PET-OMat-S (machine-learned potential) gives GaIn4As4N in Imm2 a maximum zone-centre vibrational frequency of the computational cell of 459.5 cm-1.

GGA-PBEsol predicts that CuSnSb in F-43m (remark: doubtful) has a maximum zone-centre vibrational frequency of the computational cell of 140.9 cm-1.

GGA-PBEsol predicts that CsBeBrCl2 in Cc has a maximum zone-centre vibrational frequency of the computational cell of 598.6 cm-1 and a mixing enthalpy with respect to Cmc21 CsBeCl3 and Cmc21 CsBeBr3 of 1.147 meV atom⁻¹.

r2SCAN+D3(BJ) predicts that TiZrSnS2Se4 in No. 8 has a maximum zone-centre vibrational frequency of the computational cell of 326.3 cm-1.

r2SCAN meta-GGA predicts that B1 CaTe has a maximum zone-centre vibrational frequency of the computational cell of 169.1 cm-1.

GGA-PBEsol predicts that HgPb3Se4 in No. 215 has a maximum zone-centre vibrational frequency of the computational cell of 150.8 cm-1.

r2SCAN meta-GGA predicts that Cd3HgSeS2Te in Cm has a maximum zone-centre vibrational frequency of the computational cell of 261.5 cm-1 and a mixing enthalpy with respect to Cm Cd3HgSe3Te and Cm Cd3HgS3Te of -0.191 meV atom⁻¹.

GGA-PBEsol gives SrCaAs2 in P-6m2 a maximum zone-centre vibrational frequency of the computational cell of 226.1 cm-1.

r2SCAN+D3(BJ) predicts that BaSr2BPO3 in No. 186 has a maximum zone-centre vibrational frequency of the computational cell of 1251 cm-1 and a mixing enthalpy with respect to P63/mmc Sr3BPO3 and P63/mmc Ba3BPO3 of -2.840 meV atom⁻¹.

EAM (force field) gives NiCu2 in No. 63 (on the lattice of TiCu2) (remark: doubtful: it relaxed to a cell whose proportions differ from the given one's by over 8%) a maximum zone-centre vibrational frequency of the computational cell of 190.3 cm-1.

r2SCAN meta-GGA gives BaZrSiO5 in C2/c a maximum zone-centre vibrational frequency of the computational cell of 932.4 cm-1.

HSE06 hybrid DFT predicts that Cu2CdSiSTe2Se in No. 8 has a maximum zone-centre vibrational frequency of the computational cell of 455.0 cm-1 and a mixing enthalpy with respect to Cm Cu2CdSiSTe3 and Cm Cu2CdSiSSe3 of 16.72 meV atom⁻¹.

PET-OMAD-S (machine-learned potential) predicts that CsSnBr3 in R-3c has a maximum zone-centre vibrational frequency of the computational cell of 152.9 cm-1.

r2SCAN meta-GGA predicts that NiPbO3 in R-3 has a maximum zone-centre vibrational frequency of the computational cell of 690.9 cm-1.

SevenNet-l3i5 (machine-learned potential) predicts that L10 IrMn in No. 123 (+2.25% uniaxial strain along [001]) has a maximum zone-centre vibrational frequency of the computational cell of 192.5 cm-1, an E_strain of 4.425 meV atom⁻¹ and an axial stress under uniaxial loading (tensile positive) of 4.808 GPa.

PET-OMat-S (machine-learned potential) predicts that RbAu3Ge in No. 160 has a maximum zone-centre vibrational frequency of the computational cell of 196.6 cm-1.

HSE06+D3 predicts that Li2YScI8 in C2/m has a maximum zone-centre vibrational frequency of the computational cell of 273.2 cm-1 and a mixing enthalpy with respect to P2/m LiYI4 and P2/m LiScI4 of 1.578 meV atom⁻¹.

HSE06 hybrid DFT predicts that Sn3Te2I2 in No. 12 has a maximum zone-centre vibrational frequency of the computational cell of 140.2 cm-1.

r2SCAN meta-GGA gives Cs4Sr4AsPBi2 in I4mm a maximum zone-centre vibrational frequency of the computational cell of 186.4 cm-1 and a mixing enthalpy with respect to P4mm Cs2Sr2AsBi and P4mm Cs2Sr2PBi of -0.176 meV atom⁻¹.

PET-OMAD-S (machine-learned potential) gives AlGa3P2N2 in No. 139 a maximum zone-centre vibrational frequency of the computational cell of 455.6 cm-1.

GGA-PBEsol gives BaInSb in No. 36 a maximum zone-centre vibrational frequency of the computational cell of 134.9 cm-1.

SevenNet-0 (machine-learned potential) predicts that BaNbNO2 in P4mm has a maximum zone-centre vibrational frequency of the computational cell of 875.7 cm-1.

GGA-PBEsol gives LaPbSOCl in No. 6 a maximum zone-centre vibrational frequency of the computational cell of 432.1 cm-1.

GGA-PBEsol predicts that InGaPAs in No. 31 has a maximum zone-centre vibrational frequency of the computational cell of 352.5 cm-1.